DFT results

[HSE06] wurtzite GaN, Li_{Ga}-H_{i} pair, ground-state structure at each charge state q (remark: not checked against measurements): formation energy change ΔE_form at the VBM for defect charge +1 and a -1.5% hydrostatic change in cell volume = 111 meV, formation energy change ΔE_form at the VBM for defect charge +1 and a +1.5% hydrostatic change in cell volume = -119 meV, strain-induced shift in formation energy under -2% in-plane biaxial strain on (001), q = +1, EF = E_VBM = 224 meV, strain-induced shift in formation energy under +2% in-plane biaxial strain on (001), q = +1, EF = E_VBM = -171 meV, strain-induced shift in formation energy for the lowest-energy defect orientation, uniaxial stress along [100], -1% strain, q = +1, EF = E_VBM = 73 meV, strain-induced shift in formation energy for the lowest-energy defect orientation, uniaxial stress along [100], +1% strain, q = +1, EF = E_VBM = -20 meV
[r²SCAN+rVV10 with PBEsol's Born charges and ε∞] anatase-phase TiO2/ZrO2 superlattice with (001) interfaces, 5 and 1 cation planes in turn, stress-free, space group C2, the ideal anatase cell's axes a ≤ b, single domain at 0 K and fixed strain (remark: this method missed its lab check; functionals disagree on whether it's polar; the cell is polar, so this may be a frozen ferroelectric's response): dielectric constant κ normal to the layers, averaged over the field range ±1 MV/cm = 25.2, electric-field-induced polarisation along the stacking direction at 1 MV/cm = 2.14 μC/cm², energy storage density (ESD) for a cross-plane field of 1 MV/cm = 1.08 J/cm³
[PBEsol on r²SCAN geometries] V on Nb's site in amorphous NbN, mean over sites (remark: not checked against measurements; a learned potential made the glass; sites were chosen for an easy hop of the host's atom): binding energy with an adjacent niobium vacancy, positive when binding is favorable = -0.13 eV, Em (hop into adjacent Nb vacancy) = 1.08 eV, activation energy offset from niobium self-diffusion by vacancy hopping (migration energy difference minus vacancy binding energy) = -0.33 eV
[ωB97X-D3(BJ)] intermediate of the gas-phase ligand exchange Ta((CH3)3CN)(N(CH3)2)3 + AlH(CH3)2 → TaH((CH3)3CN)(N(CH3)2)2 + Al(N(CH3)2)(CH3)2, on the singlet surface, new bonds made with the old ones still present: entropy relative to the separated reactants at 298 K and 1 bar = -205.4 J/(mol K), q_Hirshfeld (first reactant fragment) = 0.16 e